Q: What does r²SCAN give for the (100) facet of MoO3 (molybdenum trioxide) (Pna21, #33) (O termination above half a layer of O and Mo, from the bulk band edges)?
A: The ionization potential is 8.6 eV.
In experiments on MoO3 (Pnma), the ionisation energy is 9.5 eV.

Q: What does r²SCAN with HSE06 band edges give for Sr_Y in SrY2Si3O10 (P-1, #2) (atomic position 2i: 0.36, 0.75, 0.99) (remark: further charges may be stable)?
A: The zero phonon line (electron capture at charge 0) is 5.27 eV, the relaxation energy (electron capture at charge 0) is 1.43 eV, the mean phonon energy (electron capture at charge 0) is 70 meV, the lower bound on the Huang Rhys factor (electron capture at charge 0) is 20.3, the classical barrier to nonradiative capture (electron capture at charge 0) is 2.57 eV and the emission peak if radiative (electron capture at charge 0) is 3.84 eV.

Q: What does HSE give for H_i in CdInSbTe (R3m, #160)?
A: The transition level above valence band (+1/0) is 0.81 eV and the transition level below conduction band (+1/0) is 0.00 eV.

Q: What does r²SCAN with HSE06 band edges give for V_O in YScO3 (yttrium scandate) (P63cm, #185) (6c position, (x, y, z) = (0.36, 0, 0.44), growth chemical potentials minimizing the defect's E_form) (remark: further charges may be stable)?
A: The formation energy with Fermi level at valence band top (charge +2) is -7.02 eV, the formation energy with Fermi level at valence band top (charge +1) is -3.68 eV and the formation energy with Fermi level at valence band top (charge 0) is 0.63 eV.